We ran rev-vdW-DF2//r2SCAN+rVV10 on the reaction N-H* + Fe(iPr-amd)2 → N-Fe(iPr-amd)* + HiPr-amd (first ligand exchange; iPr-amd = N,N'-diisopropylacetamidinato) on β-Si₃N₄(0001) surface with 6.0 NH₂/nm² and 6.0 NH/nm² (in-plane supercell area 1.50 nm²) (remark: not checked against measurements) and found that its adsorption energy before reaction (negative if bound) is -0.81 eV, its energy of reaction between isolated reactants and isolated products is 0.45 eV, its overall reaction energy at the best site found, separated reactants to separated products is 0.23 eV, its reaction energy ΔE, separated reactants → adsorbed products (before desorption) is -0.20 eV and its desorption energy of the gaseous product is 0.65 eV.

We ran RPBE//r2SCAN+rVV10 on the reaction O-H* + Ti(OEt)4 → O-Ti(OEt)3* + EtOH (first ligand exchange) on α-cristobalite SiO₂(101) at a hydroxyl coverage of 4.9 nm⁻² (one OH per silanol Si) (A_cell = 1.63 nm²) (remark: not checked against measurements) and found that its reactant adsorption energy (negative if bound) is 0.05 eV, its E(separated products) − E(separated reactants) is 0.04 eV, its reaction energy ΔE at the best site sampled, with reactants and products at infinite separation is -0.06 eV, its ΔE (separated reactants → adsorbed products, before desorption) is 0.24 eV and its desorption energy of the gas-phase product is -0.20 eV.

We ran rev-vdW-DF2//r2SCAN+rVV10 on the ligand transfer F* + SiCl(CH3)3 → Cl* + SiF(CH3)3, which hands Cl to a top Hf atom (originally bonded to 5 F and 1 O) on amorphous HfO2 with 6.7 F per nm² (1.19 nm² cell) (remark: not checked against measurements; one patch of a glass that a learned potential made; the surface is metastable, as it has a lower form) and found that its adsorption energy before reaction (negative if bound) is -0.74 eV, its E_rxn, isolated reactants to isolated products is -0.10 eV, its reaction energy before product desorption, relative to the separated reactants is -0.61 eV and its product desorption energy is 0.51 eV.

We ran HSE06-D3(BJ)//r2SCAN+rVV10 with a ωB97M-V cluster correction on the reaction O-H* + Si2Cl6 → O-Si(SiCl3)Cl2* + HCl (first ligand exchange; SiCl3 = trichlorosilyl) on 4H-polytype SiC(0001) carrying one OH on every surface Si atom (A_cell = 0.98 nm²) (remark: not checked against measurements; on the hexagonally stacked one of this polytype's two terraces) and found that its reactant adsorption energy (negative if bound) is -0.61 eV, its E(separated products) − E(separated reactants) is -0.32 eV, its ΔE (separated reactants → adsorbed products, before desorption) is -0.54 eV and its desorption energy of the gas-phase product is 0.21 eV.

When the etch step (*Si)3SiBr + H2O(g) → (*Si)2SiBr(OH) + *SiH (H2O breaking the Si-Si back bond) on hydrogen-terminated silicon (111) with one Si-H bond per top-layer atom (A_cell = 1.15 nm²) is calculated with HSE06-D3(BJ)//r2SCAN+rVV10 (remark: not checked against measurements), the reactant adsorption energy (negative if bound) is -0.17 eV and the relative energy of the product (separated reactants = 0) is 0.31 eV.

We ran HSE06-D3(BJ)//r2SCAN+rVV10 on the reaction Ge-H* + Zr(NMe2)4 → Ge-Zr(NMe2)3* + HNMe2 (ligand exchange on a hydrogen-ended surface) on Ge(100)-(2×1)-H with singly H-terminated dimer atoms (in-plane supercell area 1.28 nm²) (remark: not checked against measurements) and found that its adsorption energy before reaction (negative if bound) is -0.88 eV, its energy of reaction between isolated reactants and isolated products is -0.81 eV, its reaction energy ΔE, separated reactants → adsorbed products (before desorption) is -1.23 eV and its desorption energy of the gaseous product is 0.42 eV.

When the reaction AlMe3 → AlMe2* + Me* (dissociative adsorption) on uncovered GaAs(110) surface (in-plane supercell area 1.35 nm²) is calculated with rev-vdW-DF2//r2SCAN+rVV10 (remark: not checked against measurements), the adsorption energy before reaction (negative if bound) is -0.95 eV, the product energy referenced to the separated reactants is -1.05 eV and the energy of the product at the best site found, relative to the separated reactants is -1.13 eV.

We ran r2SCAN+rVV10 on the ligand transfer F* + Hacac → acac* + HF, which hands acac to a top Ga atom (originally bonded to 3 N and 3 F) on (0001) surface of GaN with an F : top-Ga ratio of 3 : 4 (1.40 nm² slab cell) (remark: not checked against measurements; the polar slab has an unscreened field) and found that its adsorption energy before reaction (negative if bound) is -3.01 eV.